DFT results

Crystal  Space group  Case  observed  Functional  Remark  E_form [eV per atom]
MnFe2  Cmcm  -  -  mBEEF  doubtful: it includes the strain energy of another functional's geometry  0.48
SrRbSbCl6  P312  -  -  r2SCAN+rVV10  -  -1.93
FeGa2Zr6N3  C2/m  -  -  HSE06  -  -1.12
Ag3Si  Pmm2  -  -  LDA  doubtful: it includes the strain energy of another functional's geometry  0.13
Pd2LuSi2  I4/mmm  -  -  OFR2  doubtful: it includes the strain energy of another functional's geometry  -0.88
ZnAuRuV  F-43m  -  -  MACE-MPA-0 (machine-learned potential)  -  -0.02
Au4AgSr2Sb3  P-4m2  -  -  optB88-vdW  doubtful: it includes the strain energy of another functional's geometry  -0.48
AuAg2Ti  I4/mmm  -  -  WC  -  -0.08
AgHfSc2  P4/mmm  -  -  HSE06  -  -0.11
Mo3ZrTi4C4  R3m  -  -  PET-MAD-S 1.6 (machine-learned potential)  -  -0.56
PbB2SiO6  R-3  -  -  LDA  doubtful: it includes the strain energy of another functional's geometry  -2.61
Td-WSe2  Pmn21  -  WSe2 (P63/mmc): formation enthalpy = -185.5 kJ/mol (powder, 298.15 K, fluorine combustion calorimetry)  r2SCAN+D3(BJ)-ATM  -  -0.53
Pd2TaP2  P-3m1  -  -  LDA  -  -0.52
AlGaBP3  P3m1  -  -  r2SCAN  -  -0.34
MoCdSr2O6  I4/m  -  -  r2SCAN+D3(BJ)  -  -2.54
LaIrP  I41md  -  -  HSE06  -  -1.34
BeRb2O2  Ibam  -  -  PBEsol  -  -1.76
Ga2Al3N4As  R3m  -  -  PBEsol  -  -0.83
ZnIrLa  P-6m2  -  -  r2SCAN  -  -0.61
CoV2Si2  Immm  -  -  HSE06  -  -0.41
Al8PAs7  R3m  -  -  r2SCAN+D3(BJ)-ATM  doubtful: it includes the strain energy of another functional's geometry  -0.62
Sn2CaS3  I4/mmm  -  -  HSE06  -  -0.98
Ga5N3As2  R3m  -  -  HSE06  -  -0.14
Ni3CoFe2  P2/m  -  -  PET-OMat-S (machine-learned potential)  -  -0.05
OsLaNaH6  F-43m  -  -  RPA@r2SCAN  -  -0.49
Mg3Sb2O8  R-3m  -  -  r2SCAN  -  -2.10
Al3RuCo2  P4/mmm  -  -  AM05  -  -0.62
W3TiV2C6  P3m1  -  -  optPBE-vdW  -  -0.25
ZnNiTe  P4/nmm  -  -  HSE06  -  -0.24
CeSnO4  P4/mmm  1 + 1 superlattice  -  RPA@r2SCAN  -  -2.54
NiCo7Ti4  P2/m  -  -  PET-OMat-S (machine-learned potential)  -  -0.32
TaPtCu4  F-43m  -  -  PBEsol  -  -0.19